DFT results

* WB4 (space group Immm), +1.5% biaxial strain in the (001) plane, other dimensions held: DFT-PBEsol DOS near EF (about ±0.2 eV) 0.085 states/eV per atom, strain energy 8.027 meV/atom, mean biaxial stress (tension positive) 9.796 GPa
* IrCoNiSi6 (space group P3m1, #156): DFT-r2SCAN DOS near EF (about ±0.2 eV) 0.211 states/eV per atom
* Ca2O (space group R-3m, #166): DFT (LDA) DOS near EF (about ±0.2 eV) 0.602 states/eV per atom, mean Fermi velocity ⟨vF⟩ 2.341 10⁵ m/s
* CuGaSi (space group F-43m, #216): DFT-PBE DOS near EF (about ±0.2 eV) 0.270 states/eV per atom, mean Fermi velocity ⟨vF⟩ 9.022 10⁵ m/s, shear modulus (VRH average) 13.59 GPa, modulus of elasticity (Hill average) 38.73 GPa, elastic stiffness coefficient c11 98.85 GPa, elastic stiffness coefficient c12 78.90 GPa
* AlAgCu (space group Imma, #74), cell parameters taken from MgAgCu: DFT-r2SCAN DOS near EF (about ±0.2 eV) 0.271 states/eV per atom
* CoAu2InSn (space group P3m1, #156): MS2 DOS near EF (about ±0.2 eV) 0.531 states/eV per atom, spin polarisation in the vicinity of the Fermi level -31.86 %, largest single-site spin moment (m_max) 2.097 μ_B
* IrWS (space group Pmn2_1, #31): DFT (LDA) DOS near EF (about ±0.2 eV) 0.977 states/eV per atom
* copper dialuminide (CuAl2) (space group I4/mmm, #139): revPBE DOS near EF (about ±0.2 eV) 0.342 states/eV per atom, mean Fermi velocity ⟨vF⟩ 11.42 10⁵ m/s
* CuAl (space group Pm-3m, #221): DFT-PBEsol DOS near EF (about ±0.2 eV) 0.322 states/eV per atom, mean Fermi velocity ⟨vF⟩ 8.945 10⁵ m/s
* PdNi3Ge2Si2 (space group Pm), +2.4% biaxial strain in the (100) plane: DFT-r2SCAN DOS near EF (about ±0.2 eV) 0.299 states/eV per atom
* SnGe (space group P63/mmc): DFT (LDA) DOS near EF (about ±0.2 eV) 0.536 states/eV per atom
* V2MnSi (space group Fm-3m, #225): LDA (VWN) DOS near EF (about ±0.2 eV) 1.379 states/eV per atom, mean Fermi velocity ⟨vF⟩ 2.310 10⁵ m/s, spin polarisation in the vicinity of the Fermi level 32.88 %, largest single-site spin moment (m_max) 0.543 μ_B